Sc4PTe2S [#10] by r2SCAN (remark: metallic, and in good metals electrons carry most of the heat) → bulk over shear modulus 1.51, longitudinal sound speed 5.72 km/s, transverse sound speed 3.39 km/s, mean sound speed 3.76 km/s, Debye temperature 401 K, minimum lattice thermal conductivity 0.90 W/(m K)
La8GeSe7 [#225] by r²SCAN+rVV10 (remark: metallic, and in good metals electrons carry most of the heat) → bulk over shear modulus 1.90, longitudinal sound speed 4.44 km/s, transverse sound speed 2.47 km/s, mean sound speed 2.75 km/s, Debye temperature 268 K, minimum lattice thermal conductivity 0.56 W/(m K)
HfPd6Al5 [#71] by r2SCAN → computed band gap 0.0 eV
Mg2Co3Si [#194] by r2SCAN → mean Bader charge (Mg) 1.60 e, mean Bader charge (Co) -0.81 e, mean Bader charge (Si) -0.75 e
Ra2PuTiO6 [#225] by r2SCAN → volume 15 Å³ per atom
Mg2Ag8Au [#12] by r2SCAN → energy of formation -0.1 eV per atom
YRu2Ge3 [#63] by r2SCAN → interband ε2 (0.5 eV) 52, interband ε2 (0.75 eV) 31, interband ε2 (1 eV) 19, interband ε2 (1.25 eV) 20, interband ε2 (1.5 eV) 20, interband ε2 (2 eV) 15
Ag3MnI2F6 [#12] by r²SCAN+U → mean Bader charge (Ag) 0.64 e, mean Bader charge (Mn) 2.25 e, mean Bader charge (I) -0.06 e, mean Bader charge (F) -0.67 e
Nd3SbO7 [#63] by HSE06 (remark: 4f levels left out) → computed band gap 4.6 eV
BaRh12B6 [#166] by r2SCAN → reflectance (450 nm) 55 %, reflectance (550 nm) 56 %, reflectance (633 nm) 59 %, reflectance (650 nm) 59 %
SrRuRhSi2 [#119] by r2SCAN → volume 18 Å³ per atom
V2Mn3CoGa2 [#160] by r2SCAN → bulk modulus 113 GPa
Tm2YbS4 [Pnma] by r2SCAN → net moment without the 4f moments of Tm 0.06 μB per formula unit, magnetisation without the 4f moments of Tm 0.004 T, spin polarisation at Fermi level percent without the 4f moments of Tm -81
CoInGaO4 [#74] by r²SCAN+U → mean Bader basin volume (Co) 9.0 Å³, mean Bader basin volume (In) 10.8 Å³, mean Bader basin volume (Ga) 9.2 Å³, mean Bader basin volume (O) 12.7 Å³
Ba2PCl [#166] by r²SCAN+rVV10 → mean Bader charge (Ba) 1.38 e, mean Bader charge (P) -1.89 e, mean Bader charge (Cl) -0.87 e
ZrPoS [#156] by r²SCAN+rVV10 → states at the Fermi level 0.26 per eV per atom
CaFe2O4-type CaCo2O4 by r²SCAN+U → field gradient Vzz (Ca) 2.42 ×10²¹ V/m², field gradient's asymmetry (Ca) 0.85, quadrupole coupling size (Ca) 2.39 MHz, highest NQR line (Ca) 0.472 MHz
PbHg2S2I2 [#127] by r²SCAN+rVV10 → mean electron mass 0.31 electron masses
Ag2ZnF8 [#124] by r2SCAN → elastic constant (C11) 53.5 GPa, elastic constant (C12) 25.2 GPa, elastic constant (C13) 32.7 GPa, elastic constant (C33) 136 GPa, elastic constant (C44) 26.2 GPa, elastic constant (C66) 26.1 GPa
Ca2Os2Ge2C [#12] by r2SCAN → wavelength (dip in reflectance) 650 nm, reflectance (dip in reflectance) 36 %
cesium hexafluoroiodate(V) [#148] by r2SCAN → computed least direct gap with spin-orbit coupling 3.99 eV
Rb3Sr2CaCl9 [P-3m1] by HSE06 → computed band gap 6.1 eV
Ag2NiF5 [#55] by r²SCAN+U → field gradient Vzz (Ag) -11.6 ×10²¹ V/m², field gradient's asymmetry (Ag) 0.20, field gradient Vzz (Ni) 0.66 ×10²¹ V/m², field gradient's asymmetry (Ni) 0.80, quadrupole coupling size (Ni) 2.59 MHz, highest NQR line (Ni) 1.43 MHz
ErAuAl [#62] by r2SCAN → states at the Fermi level 0.48 per eV per atom
Ni2PtZn [#119] by r2SCAN → states at the Fermi level per eV per atom of its element (Ni 3d) 0.93, states at the Fermi level per eV per atom of its element (Pt 5d) 0.36, states at the Fermi level per eV per atom of its element (Zn 3d) 0.012
BaMgAgAu [R3m] by r2SCAN → shear modulus 18.4 GPa, Young's modulus 48.0 GPa, Poisson ratio 0.31, density 6.99 g/cm³, hydrostatic bulk modulus 40.3 GPa, universal anisotropy index 0.25
YbIrIn5 [P4/mmm] by r2SCAN → permittivity at 633 nm (ε1) -6.2, permittivity at 633 nm (ε2) 25
Li2In [#63] by r2SCAN → wavelength (dip in reflectance) 520 nm, reflectance (dip in reflectance) 42 %
nickel(III) phosphate [#33] by HSE06 → computed least direct gap 3.01 eV
Ti2Nb2GaC3 [#194] by r2SCAN → field gradient Vzz (Ti) 1.61 ×10²¹ V/m², field gradient's asymmetry (Ti) 0.00, quadrupole coupling size (Ti) 9.61 MHz, highest NQR line (Ti) 2.06 MHz, field gradient Vzz (Nb) -1.53 ×10²¹ V/m², field gradient's asymmetry (Nb) 0.00
BaZn2Si2 [#139] by r2SCAN → electrons per atom (filled shells, Ba 5p) 6.0, band centre from the Fermi level (filled shells, Ba 5p) -13.60 eV, electrons per atom (filled shells, Zn 3d) 10, band centre from the Fermi level (filled shells, Zn 3d) -7.68 eV, electrons per atom (filled shells, Si 3p) 3.8, band centre from the Fermi level (filled shells, Si 3p) -3.01 eV
Sc2Pd9Sb [P4/mmm] by r2SCAN → plasma frequency 2.78 eV, rms Fermi velocity 5.16 ×10⁵ m/s, resistivity times mean free path 36.1 ×10⁻¹⁶ Ω m², lowest plasma frequency 2.11 eV, highest plasma frequency 3.06 eV, resistivity times mean free path along best axis 31.3 ×10⁻¹⁶ Ω m²